SevenNet-0 (machine-learned potential) run on MgZn3O4 [Pm-3m], neutral interstitial F atom (F_i), 32-atom supercell, referenced to the pure elements finished: E_f = 0.8 eV